DFT results

glassy Ge47Te24S29 by r2SCAN+rVV10 (remark: a learned potential made the glass) → isochoric specific heat capacity from harmonic phonons at 100 K 0.223 J/g·K, isochoric specific heat capacity from harmonic phonons at 150 K 0.270 J/g·K, isochoric specific heat capacity from harmonic phonons at 200 K 0.294 J/g·K, isochoric specific heat capacity from harmonic phonons at 250 K 0.308 J/g·K, isochoric specific heat capacity from harmonic phonons at room temperature 0.316 J/g·K, isochoric specific heat capacity from harmonic phonons at 400 K 0.325 J/g·K
glassy B40C26N29H5 (ρ = 2.965 g/cm³) by r2SCAN+rVV10 (remark: a learned potential made the glass; the glass is under strong stress) → isochoric specific heat capacity from harmonic phonons at 500 K 1.35 J/g·K, isochoric specific heat capacity from harmonic phonons at 600 K 1.53 J/g·K
glassy 59.5Al2O3·19.8HfO2·14.9ZrO2·5.8Y2O3 by r2SCAN+rVV10 (remark: a learned potential made the glass) → isochoric specific heat capacity from harmonic phonons at 100 K 0.177 J/g·K, isochoric specific heat capacity from harmonic phonons at 150 K 0.296 J/g·K, isochoric specific heat capacity from harmonic phonons at 200 K 0.400 J/g·K, isochoric specific heat capacity from harmonic phonons at 250 K 0.482 J/g·K, isochoric specific heat capacity from harmonic phonons at room temperature 0.547 J/g·K, isochoric specific heat capacity from harmonic phonons at 400 K 0.633 J/g·K
glassy 58HfO2·42SiO2 by r2SCAN+rVV10 (remark: a learned potential made the glass) → isochoric specific heat capacity from harmonic phonons at 100 K 0.141 J/g·K, isochoric specific heat capacity from harmonic phonons at 150 K 0.211 J/g·K, isochoric specific heat capacity from harmonic phonons at 200 K 0.268 J/g·K, isochoric specific heat capacity from harmonic phonons at 250 K 0.313 J/g·K, isochoric specific heat capacity from harmonic phonons at room temperature 0.349 J/g·K, isochoric specific heat capacity from harmonic phonons at 400 K 0.398 J/g·K
glassy Si0.62B0.27Ca0.11O1.298N0.305 by r2SCAN+rVV10 (remark: a learned potential made the glass) → isochoric specific heat capacity from harmonic phonons at 100 K 0.267 J/g·K, isochoric specific heat capacity from harmonic phonons at 150 K 0.419 J/g·K, isochoric specific heat capacity from harmonic phonons at 200 K 0.550 J/g·K, isochoric specific heat capacity from harmonic phonons at 250 K 0.661 J/g·K, isochoric specific heat capacity from harmonic phonons at room temperature 0.755 J/g·K, isochoric specific heat capacity from harmonic phonons at 400 K 0.901 J/g·K
glassy 53.8In2O3·30.8MgO·15.4SnO2 by r2SCAN+rVV10 (remark: a learned potential made the glass) → isochoric specific heat capacity from harmonic phonons at 100 K 0.172 J/g·K, isochoric specific heat capacity from harmonic phonons at 150 K 0.255 J/g·K, isochoric specific heat capacity from harmonic phonons at 200 K 0.319 J/g·K, isochoric specific heat capacity from harmonic phonons at 250 K 0.366 J/g·K, isochoric specific heat capacity from harmonic phonons at room temperature 0.398 J/g·K, isochoric specific heat capacity from harmonic phonons at 400 K 0.439 J/g·K
glassy 51HfO2·49TiO2 by r2SCAN+rVV10 (remark: a learned potential made the glass) → isochoric specific heat capacity from harmonic phonons at 100 K 0.146 J/g·K, isochoric specific heat capacity from harmonic phonons at 150 K 0.227 J/g·K, isochoric specific heat capacity from harmonic phonons at 200 K 0.292 J/g·K, isochoric specific heat capacity from harmonic phonons at 250 K 0.342 J/g·K, isochoric specific heat capacity from harmonic phonons at room temperature 0.378 J/g·K, isochoric specific heat capacity from harmonic phonons at 400 K 0.425 J/g·K
amorphous Cu55Fe21Al19P5 by r²SCAN (remark: a learned potential made the glass; some cells are partly ordered) → isochoric specific heat capacity from harmonic phonons at 500 K 0.455 J/g·K, isochoric specific heat capacity from harmonic phonons at 600 K 0.459 J/g·K
glassy In17Te75Se8 by r2SCAN+rVV10 (remark: a learned potential made the glass) → isochoric specific heat capacity from harmonic phonons at 100 K 0.172 J/g·K, isochoric specific heat capacity from harmonic phonons at 150 K 0.188 J/g·K, isochoric specific heat capacity from harmonic phonons at 200 K 0.195 J/g·K, isochoric specific heat capacity from harmonic phonons at 250 K 0.199 J/g·K, isochoric specific heat capacity from harmonic phonons at room temperature 0.201 J/g·K, isochoric specific heat capacity from harmonic phonons at 400 K 0.203 J/g·K
a-Fe79Si10B11 by r²SCAN (remark: a learned potential made the glass) → isochoric specific heat capacity from harmonic phonons at 100 K 0.236 J/g·K, isochoric specific heat capacity from harmonic phonons at 150 K 0.337 J/g·K, isochoric specific heat capacity from harmonic phonons at 200 K 0.396 J/g·K, isochoric specific heat capacity from harmonic phonons at 250 K 0.431 J/g·K, isochoric specific heat capacity from harmonic phonons at room temperature 0.454 J/g·K, isochoric specific heat capacity from harmonic phonons at 400 K 0.479 J/g·K
glassy 58.7Ta2O5·28.6SiO2·12.7GeO2 by r2SCAN+rVV10 (remark: a learned potential made the glass) → isochoric specific heat capacity from harmonic phonons at 500 K 0.395 J/g·K, isochoric specific heat capacity from harmonic phonons at 600 K 0.412 J/g·K
a-Mo50Ni50 by r²SCAN (remark: a learned potential made the glass; some cells are partly ordered) → isochoric specific heat capacity from harmonic phonons at 100 K 0.193 J/g·K, isochoric specific heat capacity from harmonic phonons at 150 K 0.250 J/g·K, isochoric specific heat capacity from harmonic phonons at 200 K 0.278 J/g·K, isochoric specific heat capacity from harmonic phonons at 250 K 0.293 J/g·K, isochoric specific heat capacity from harmonic phonons at room temperature 0.301 J/g·K, isochoric specific heat capacity from harmonic phonons at 400 K 0.310 J/g·K
glassy B54N46 (ρ = 2.151 g/cm³) by r2SCAN+rVV10 (remark: a learned potential made the glass) → isochoric specific heat capacity from harmonic phonons at 100 K 0.184 J/g·K, isochoric specific heat capacity from harmonic phonons at 150 K 0.355 J/g·K, isochoric specific heat capacity from harmonic phonons at 200 K 0.537 J/g·K, isochoric specific heat capacity from harmonic phonons at 250 K 0.713 J/g·K, isochoric specific heat capacity from harmonic phonons at room temperature 0.876 J/g·K, isochoric specific heat capacity from harmonic phonons at 400 K 1.15 J/g·K
glassy Si0.66Zr0.22Ba0.12O0.481N0.933 by r2SCAN+rVV10 (remark: a learned potential made the glass) → isochoric specific heat capacity from harmonic phonons at 100 K 0.177 J/g·K, isochoric specific heat capacity from harmonic phonons at 150 K 0.278 J/g·K, isochoric specific heat capacity from harmonic phonons at 200 K 0.367 J/g·K, isochoric specific heat capacity from harmonic phonons at 250 K 0.441 J/g·K, isochoric specific heat capacity from harmonic phonons at room temperature 0.501 J/g·K, isochoric specific heat capacity from harmonic phonons at 400 K 0.590 J/g·K
glassy Si0.81B0.19O0.455N0.967 by r2SCAN+rVV10 (remark: a learned potential made the glass) → isochoric specific heat capacity from harmonic phonons at 100 K 0.190 J/g·K, isochoric specific heat capacity from harmonic phonons at 150 K 0.343 J/g·K, isochoric specific heat capacity from harmonic phonons at 200 K 0.485 J/g·K, isochoric specific heat capacity from harmonic phonons at 250 K 0.611 J/g·K, isochoric specific heat capacity from harmonic phonons at room temperature 0.719 J/g·K, isochoric specific heat capacity from harmonic phonons at 400 K 0.885 J/g·K
glassy 50.3PbO·29.9GeO2·12.6Bi2O3·7.2Nb2O5 by r2SCAN+rVV10 (remark: a learned potential made the glass) → isochoric specific heat capacity from harmonic phonons at 500 K 0.312 J/g·K, isochoric specific heat capacity from harmonic phonons at 600 K 0.320 J/g·K